Calculated properties

EAM (force field) predicts that hcp Ru ((0001) plane strained biaxially by +0.8%) has a wavenumber of the lowest-lying optical phonon at the Brillouin zone centre (negative if imaginary) of 175.9 cm⁻¹.
PBEsol gives Al3N2As (space group I-4m2) (-0.75% biaxial strain in the (001) plane) a wavenumber of the lowest-lying optical phonon at the Brillouin zone centre (negative if imaginary) of 128.9 cm⁻¹.
PBEsol gives cubic Ta<sub>7</sub>Ni (space group Pm-3) a wavenumber of the lowest-lying optical phonon at the Brillouin zone centre (negative if imaginary) of 84.33 cm⁻¹.
MACE-MPA-0 (machine-learned potential) predicts that monoclinic RbKTe<sub>5</sub> (space group Cm) has a wavenumber of the lowest-lying optical phonon at the Brillouin zone centre (negative if imaginary) of 28.97 cm⁻¹.
PBEsol gives monoclinic Ba<sub>3</sub>HfZr<sub>2</sub>As<sub>6</sub> (space group C2/m) a wavenumber of the lowest-lying optical phonon at the Brillouin zone centre (negative if imaginary) of 78.95 cm⁻¹.
MACE-MPA-0 (machine-learned potential) gives RuCoCuAl (space group P4mm) a wavenumber of the lowest-lying optical phonon at the Brillouin zone centre (negative if imaginary) of 157.2 cm⁻¹.
PET-OMAD-S (machine-learned potential) gives tetragonal Cd<sub>3</sub>InTa<sub>2</sub>Pd<sub>18</sub> (space group I4mm) a wavenumber of the lowest-lying optical phonon at the Brillouin zone centre (negative if imaginary) of 60.28 cm⁻¹.
SevenNet-l3i5 (machine-learned potential) gives orthorhombic BeZn<sub>4</sub>Se<sub>3</sub>Te<sub>2</sub> (space group Imm2) a wavenumber of the lowest-lying optical phonon at the Brillouin zone centre (negative if imaginary) of 39.84 cm⁻¹.
MACE-MPA-0 (machine-learned potential) predicts that orthorhombic Ni<sub>2</sub>Fe<sub>3</sub>Co<sub>2</sub> (space group Imm2) has a wavenumber of the lowest-lying optical phonon at the Brillouin zone centre (negative if imaginary) of 66.50 cm⁻¹.
PET-OMat-S (machine-learned potential) predicts that TiNi4 (space group R-3m) has a wavenumber of the lowest-lying optical phonon at the Brillouin zone centre (negative if imaginary) of 67.07 cm⁻¹.
PET-OMat-S (machine-learned potential) gives rhombohedral In<sub>2</sub>B<sub>2</sub>Al<sub>3</sub>Sb<sub>7</sub> (space group R3m) a wavenumber of the lowest-lying optical phonon at the Brillouin zone centre (negative if imaginary) of 23.57 cm⁻¹.
PET-MAD-S 1.6 (machine-learned potential) predicts that cubic K<sub>2</sub>TaBr<sub>6</sub> (space group Fm-3m) has a wavenumber of the lowest-lying optical phonon at the Brillouin zone centre (negative if imaginary) of -26.39 cm⁻¹.